Formula, Space group, System, Theory, Remark, Result
cubic boron nitride, -, "Mg_B center, net spin 2 μB at charge +1 and 1 μB at charge 0", DFT-HSE06, -, mass-weighted lattice relaxation ΔQ between the +1 and 0 charge states 0.42 amu^½ Å; largest atomic displacement between the +1 and 0 charge states 0.04 Å
InGaZnO4, P2/m, "Si on Ga's site next to a vacancy of In, with its cations ordered, on the In site with 6 O neighbours at a mean 2.19 Å, net spin 2 μB at charge +2 and 1 μB at charge +1", DFT-HSE06, the same atoms are lower as another defect, mass-weighted lattice relaxation ΔQ between the +2 and +1 charge states 3.01 amu^½ Å; largest atomic displacement between the +2 and +1 charge states 0.19 Å
4H-silicon carbide, -, "(C_Si–Cl_C) defect complex, on the hexagonal site of C and the quasi-cubic site of Si, net spin 1 μB at charge +2 and 0 μB at charge +1, in a metastable form at charge +2", DFT-r2SCAN, -, mass-weighted lattice relaxation ΔQ between the +2 and +1 charge states 1.10 amu^½ Å; largest atomic displacement between the +2 and +1 charge states 0.21 Å
rutile titanium dioxide, P4_2/mnm, "Pt_Ti center, net spin 2 μB at charge +2 and 1 μB at charge +1", DD-r²SCAN, the spin is unsure; depends on the cell's size, mass-weighted lattice relaxation ΔQ between the +2 and +1 charge states 2.31 amu^½ Å; largest atomic displacement between the +2 and +1 charge states 0.17 Å
HfZrO4 (HZO), Pc, "N_i center, net spin 0 μB at charge +5 and 1 μB at charge +4, in a metastable form at charge +4", DFT-r2SCAN, one charge is never the lowest (negative U); an unsure charge correction; one charge would lose its carrier to a band; a lower structure may be missing, mass-weighted lattice relaxation ΔQ between the +5 and +4 charge states 5.71 amu^½ Å; largest atomic displacement between the +5 and +4 charge states 0.68 Å
N on O's site near the interface of amorphous SiO2 on amorphous InGaZnO4, -, "1.3 Å into the amorphous SiO2 from interface 1, at a site bonded to 2 Si + 1 Zn", DFT-HSE06, one site in one model; this method missed its lab check; includes rebonding, "1D configuration coordinate offset ΔQ, charge states +1/0 7.2 amu^½ Å"
O_i point defect near the interface of a-Al2O3 on a-InGa3Zn2O8, -, "0.8 Å into the amorphous InGa3Zn2O8 from interface 1, bonded to 1 O + 1 Zn at charge +1, bonded to 1 Al + 1 Ga + 1 Zn at charge -2", DFT-HSE06, one site in one model; a metastable level; the glass itself may hold the carrier; includes a wider rearrangement of the stack; the defect moves or rebonds away from this site; its depth differs with its charge; this method missed its lab check; includes rebonding, "1D configuration coordinate offset ΔQ, charge states 0/-1 8.8 amu^½ Å"
near-interface H interstitial at HfO2 on GaAs(110), -, "1.7 Å into the amorphous HfO2 from interface 2, the lower (110) face of GaAs against HfO2, bonded to 1 O at charge +1, bonded to 1 Ga + 1 Hf at charge -1", DFT-HSE06, one site in one model; its depth differs with its charge; this method missed its lab check; includes rebonding, "1D configuration coordinate offset ΔQ, charge states +1/-1 8.6 amu^½ Å"
Si (silicon), -, "(Au_Si–Na_i) defect complex, net spin 1 μB at charge +1 and 0 μB at charge 0", DD-r²SCAN, the spin is unsure, mass-weighted lattice relaxation ΔQ between the +1 and 0 charge states 1.58 amu^½ Å; largest atomic displacement between the +1 and 0 charge states 0.10 Å
rutile tin dioxide, P4_2/mnm, "Ni_Sn center, net spin 0 μB at charge 0 and 1 μB at charge -1, in a metastable form at charge -1", HISS, -, mass-weighted lattice relaxation ΔQ between the 0 and -1 charge states 1.80 amu^½ Å; largest atomic displacement between the 0 and -1 charge states 0.17 Å
wurtzite AlN, P63mc, "interstitial O, net spin 0 μB at charge 0 and 1 μB at charge -1", DFT-HSE06, one charge is never the lowest (negative U), mass-weighted lattice relaxation ΔQ between the 0 and -1 charge states 4.52 amu^½ Å; largest atomic displacement between the 0 and -1 charge states 0.83 Å
α-quartz SiO2, P3221, "interstitial B, net spin 0 μB at charge +1 and 1 μB at charge 0, in a metastable form at charge 0", DD-r²SCAN, one charge is never the lowest (negative U), mass-weighted lattice relaxation ΔQ between the +1 and 0 charge states 5.40 amu^½ Å; largest atomic displacement between the +1 and 0 charge states 0.40 Å
Sb on Si's site near the interface of SiO2 on Si0.75Ge0.25(001) strained to Si, -, "1.7 Å into the amorphous SiO2 from interface 1, at a site bonded to 4 O", DFT-HSE06, one site in one model; includes a wider rearrangement of the stack; this method missed its lab check; includes rebonding, "1D configuration coordinate offset ΔQ, charge states 0/-1 15.5 amu^½ Å"
zinc-blende GaP, F-43m, "interstitial Ga, net spin 0 μB at charge +3 and 1 μB at charge +2", HISS, -, mass-weighted lattice relaxation ΔQ between the +3 and +2 charge states 1.10 amu^½ Å; largest atomic displacement between the +3 and +2 charge states 0.05 Å
ZnO (zinc oxide), -, "(Ag_Zn–V_O) defect complex, net spin 1 μB at charge 0 and 0 μB at charge -1", HISS, one charge is never the lowest (negative U), mass-weighted lattice relaxation ΔQ between the 0 and -1 charge states 3.90 amu^½ Å; largest atomic displacement between the 0 and -1 charge states 0.28 Å
CaF2, Fm-3m, "vacancy of F, net spin 1 μB at charge 0 and 0 μB at charge -1", HISS, -, mass-weighted lattice relaxation ΔQ between the 0 and -1 charge states 2.14 amu^½ Å; largest atomic displacement between the 0 and -1 charge states 0.13 Å